rev-vdW-DF2 gives CN adsorbed on CN-covered Ir(111) (initial coverage 6.8 per nm²) (1.03 nm² cell) (remark: the layer rearranges into a higher form than its reference, and a lower one may exist) a shortest bond from adsorbate C to surface Ir of 1.96 Å, a shortest bond from adsorbate N to surface Ir of 2.36 Å and a C-N bond length within the adsorbate of 1.20 Å.